Task: estimate the optB88-vdW//rev-vdW-DF2 result for the reaction Ru(cyclo[CCH2CH2CHCHCH2CH2CH])(CO)3* → Ru(CO)3* + cyclo[CCH2CH2CHCHCH2CH2CH]* on Ru(0001) (remark: the same calculation in rev-vdW-DF2 missed its lab check; a ligand is bound by another atom than usual; the saddle is mainly another motion than the bond's breaking).
Answer: activation barrier from the adsorbed reactant 0.05 eV

Task: estimate the rev-vdW-DF2 result for the reaction OBO* → BO* + O* on Mo(321) (remark: this method missed its lab check).
Answer: activation barrier from the adsorbed reactant 0.82 eV